Simulation summary

The (11-20) surface of KCuTe (P-6m2) (11.0 Å film) was studied in HISS, where its calculated smallest direct gap equals 2.528 eV. tetragonal Si7C (I-42m) was studied in HSE06, where its calculated smallest direct gap equals 0.964 eV. the monoclinic ZnSb2 (001) surface (P21/c) (8.6 Å film) was studied in PBEsol, where its calculated smallest direct gap equals 0.683 eV. the rhombohedral ordered AlAs0.6Sb0.4 (11-20) surface (R3m) (4.1 Å film) was studied in HISS+SOC, where its calculated smallest direct gap equals 2.694 eV.